First-principles data

| Formula | Case | Functional | Remark | Result |
|---|---|---|---|---|
| silicon (100)-(2×1) with a single hydrogen on each dimer atom | etch step (*Si)SiCl3 + HCl(g) → *SiH + SiCl4(g) (HCl breaking the last Si-Si back bond; once the site has reacted with 2 HCl), lateral cell area of 1.18 nm² | transition-state theory on HSE06-D3(BJ)//r²SCAN+rVV10 | r2SCAN+rVV10 missed its lab check on barriers; a lower path may exist; other bonds change too | log10 of the rate of crossing the barrier in s⁻¹ (from the gas at 1 Torr, per free site, 25 °C) -32.3; log10 of the rate of crossing the barrier in s⁻¹ (from the gas at 1 Torr, per free site, 250 °C) -17.2; log10 of the rate of crossing the barrier in s⁻¹ (from the gas at 1 Torr, per free site, 600 °C) -9.0; log10 of the rate constant of crossing the barrier in s⁻¹ (from the adsorbed state, 25 °C) -26.5; log10 of the rate constant of crossing the barrier in s⁻¹ (from the adsorbed state, 250 °C) -10.3 |
| hydroxylated low-cristobalite SiO<sub>2</sub>(101) with 4.9 non-geminal silanols per nm² | etch step (*CH2)(*O)2SiF + H(g) → (*O)2SiF• + *CH3 (H• breaking the Si-C back bond, from the C side; CH2 in place of one of the site's O neighbours), lateral cell area of 1.63 nm² | transition-state theory on ωB97M-V//r²SCAN+rVV10 | r2SCAN+rVV10 missed its lab check on barriers; semilocal DFT tends to lower or remove radicals' barriers | log10 of the rate of crossing the barrier in s⁻¹ (from the gas at 1 Torr, per free site, 25 °C) -21.4; log10 of the rate of crossing the barrier in s⁻¹ (from the gas at 1 Torr, per free site, 250 °C) -10.1; log10 of the rate of crossing the barrier in s⁻¹ (from the gas at 1 Torr, per free site, 600 °C) -4.0 |